First-principles data

We ran r2SCAN+rVV10 on a shorted capacitor of polar (Pca21) Hf0.5Zr0.5O2 (001) between Ta-ended TaN(111) electrodes (8 cation planes thick, ordered alloy, rock-salt TaN strained to fit the film, abrupt single-domain model, polarization counted from cubic fluorite, with 1/2 H added for each outermost cation at its top interface, polarized toward the top interface, at the interface that the polarization points away from) (remark: not checked against measurements; an electrode reconstructed) and found that its density of atomic contacts across the interface between film-side O and electrode-side Ta is 22.7 per nm², its minimum distance between O in the film and Ta in the electrode is 2.12 Å, its average O(film)–Ta(electrode) contact distance is 2.18 Å, its density of atomic contacts across the interface between film-side Zr and electrode-side Ta is 13.9 per nm², its minimum distance between Zr in the film and Ta in the electrode is 2.90 Å and its average Zr(film)–Ta(electrode) contact distance is 3.46 Å.